Simulation summary

compound, space group, case, method, remark, result
TiNbGeSi3, #5, +1% [100] uniaxial strain, PBE, doubtful: it includes the strain energy of another functional's geometry, energy relative to the unstrained cell -1.672 meV/atom
CaF2, Fm-3m, +2.25% shear strain between [001] and [110], revPBE, -, energy relative to the unstrained cell 0.561 meV/atom; shear stress 0.540 GPa
NbPF, #65, -1.2% [010] uniaxial strain, PET-MAD-S 1.6 (machine-learned potential), -, "energy relative to the unstrained cell 2.120 meV/atom; uniaxial stress, positive in tension -3.536 GPa"
SiO2, #152, under biaxial strain of +1.2% in the (0001) plane, non-SCC DFTB (tight binding), -, "energy relative to the unstrained cell 0.841 meV/atom; mean in-plane stress, positive in tension 0.883 GPa"